DFT results

crystal; space group; system; theory; remark; result
hexagonal Pd5Ni; P-62m, hexagonal; -; MS-PBEl; -; average volume per atom 14 A^3/atom
S2As2O9; P21/c; at 2 GPa; r2SCAN+D3(BJ); -; "lattice parameter a 6.573 angstrom; lattice constant b 6.428 angstrom; c-axis length 15.69 angstrom; mass per unit volume 3.589 g/cm3; ⟨d_NN⟩ 1.538 angstrom; min. O–1NN distance 1.431 angstrom"
monoclinic ScGaAl2P4; C2/m, monoclinic; -; PBEsol; -; density of states N(E) averaged over approximately E_F ± 0.2 eV 0.279 states/eV per atom
monoclinic Cd2Sn2SiO8; C2/m, monoclinic; at 7.5 GPa; r2SCAN; -; average volume per atom 12 A^3/atom
trigonal TiSeO; P31, trigonal; -; PET-MAD-S 1.6 (machine-learned potential); -; average volume per atom 24 A^3/atom
hexagonal TiNi7; P-6m2, hexagonal; at the lattice parameters of VNi7; HSE06; doubtful; "density of states N(E) averaged over approximately E_F ± 0.2 eV 0.319 states/eV per atom; spin polarization around the Fermi energy -28.68 %"
tetragonal Pt4Co4Ga; I4/mmm, tetragonal; -; PBEsol; -; average volume per atom 13 A^3/atom
orthorhombic Ta3Ti2W3; Immm, orthorhombic; +0.8% axial strain in the [001] direction; HSE06; -; average volume per atom 17 A^3/atom
Hf2NbGe2; P4/mbm; -; PET-OMat-S (machine-learned potential); -; lowest ω_opt(Γ) (< 0 if imaginary) 70.55 cm^-1
cubic WGaI6; F-43m, cubic; -; PBEsol+SOC; -; average volume per atom 39 A^3/atom
orthorhombic TbPtC2; Amm2, orthorhombic; +2% axial strain in the [100] direction; HSE12s; -; "density of states N(E) averaged over approximately E_F ± 0.2 eV 0.206 states/eV per atom; spin polarization around the Fermi energy 17.91 %; maximum site-projected spin moment 6.051 μB"
tetragonal PbHgSe2; P4/mmm, tetragonal; -; r2SCAN; -; "density of states N(E) averaged over approximately E_F ± 0.2 eV 0.251 states/eV per atom; mean Fermi speed 6.432 10⁵ m/s"
rhombohedral PbZnTe2; R3m, rhombohedral; ε_biax = +2% in the (0001) plane; DD-r2SCANH; -; calculated band gap 1.1 eV
trigonal Ga5AlB2N8; P3m1, trigonal; at 6 GPa; HSE06; -; "calculated min. direct gap 4.154 eV; hole eff. mass (directional harmonic avg.) 0.669 m₀"
tetragonal LiTlTe2; I-42d, tetragonal; -; PBEsol; -; ΔE_f -0.4 eV/atom
MnOs6Ga6; Immm; -; PET-OMat-S (machine-learned potential); doubtful: it relaxed to a cell whose proportions differ from the given one's by over 8%; bulk modulus B_0 170 GPa